First-principles data

gas-phase dissociative electron attachment e⁻ + SbMe2(NHMe) → SbMe(NHMe) + CH3⁻ | ωB97M-V//ωB97X-D3(BJ) (remark: not checked against measurements) | thermodynamic threshold energy at 0 K: 2.40 eV
gas-phase dissociative electron attachment e⁻ + AlH(tBu) → AlH + tBu⁻ | ωB97M-V//ωB97X-D3(BJ) (remark: not checked against measurements) | thermodynamic threshold energy at 0 K: 1.41 eV